Calculated properties

Formula & Symmetry & System & Theory & Remark & Result \\
\hline
LiLaSb & I4/mmm & - & r2SCAN & - & formation enthalpy -1.03 eV/atom \\
LuSb2O4Cl & P4212 & no spin & r2SCAN & - & density 6.60 g/cm³; atomisation energy per atom 4.96 eV/atom \\
Cu$_2$CdI$_4$(110) surface & I$\bar{4}$2m & - & r2SCAN+rVV10 & - & surface energy 0.27 J/m² \\
CN on the Si face of 3C-SiC(111) at +1% strain & - & - & PBEsol & - & energy of grafting 0.302 eV per site \\
NaPaIr2 & Fm-3m & - & r2SCAN & - & formation enthalpy -0.32 eV/atom \\
MoS2, doped with 10^19.5 cm⁻³ Nb, grown at 1100 °C with anion share 0.85 & - & - & our DFT code (r2SCAN) & an upper limit & decimal logarithm of the compensation charge density in cm⁻³ 12 \\
La$_2$PtGe & P4/mmm & - & r2SCAN & - & net magnetization 0.00 Bohr magnetons per atom \\
crystal of GaAs grown at anion share 0.78 and a temperature of 900 °C, with beryllium doping of 10^18.85 per cm³ & - & - & VASP (PBEsol) & in holes, at the solubility limit & common logarithm of the doping limit per cubic centimetre 20.83 \\
Rb$_2$Cd$_2$O$_3$ & P2$_1$/c & - & r2SCAN+rVV10 & - & theoretical energy gap 1.08 eV \\
SrZrO3 & Pnma & - & HSE06 & - & theoretical minimum direct band gap 4.90 eV \\
Si: silicon with 1 Cu and 2 H added, and 1 Si removed, in charge state −1, structure 2b6152 & - & - & our DFT code (PBEsol) & - & energy relative to the initial configuration -1.97 eV \\
β-CaB$_4$O$_7$ & - & - & r2SCAN & - & cell volume per atom 8.1 Å³/atom \\